formula & space group & method & vibrational free energy at 50 K [meV/atom] & vibrational free energy at 100 K [meV/atom] & vibrational free energy at 200 K [meV/atom] & vibrational free energy at 298 K [meV/atom] & vibrational free energy at 600 K [meV/atom] & vibrational free energy at 1000 K [meV/atom] \\
\hline
CoAl$_2$Si$_2$ & C2/m & r2SCAN & 49 & 48 & 39 & 20 & -77 & -264 \\
Sr$_3$CaPtO$_6$ & R$\bar{3}$c & r2SCAN & 55 & 53 & 42 & 22 & -75 & -262 \\